First-principles data

GaN, N_Ga defect, charge -2, spin 1, about C1 symmetry, nucleus: Ga with 4 N at 1.91 to 1.95 Å, 4.51 Å from the atom with the most spin
functional: hybrid DFT (HSE06)
remark: the state is in doubt; the ground state is unsure; the isotropic part lacks core polarization
isotropic hf interaction constant a of ⁶⁹Ga: 7.39 MHz
⁶⁹Ga anisotropic hyperfine parameter b (A∥ = a + 2b): 0.72 MHz

GaAs, v_As-Ga_As associate, charge 0, spin 1/2, about C1 symmetry, nucleus: Ga with 3 As at 2.47 to 2.50 Å and 1 Ga at 2.58 Å, 2.58 Å from the atom with the most spin
functional: PBEsol on HSE06 geometries
remark: the isotropic part lacks core polarization
isotropic hf interaction constant a of ⁶⁹Ga: 386 MHz
⁶⁹Ga anisotropic hyperfine parameter b (A∥ = a + 2b): 24.5 MHz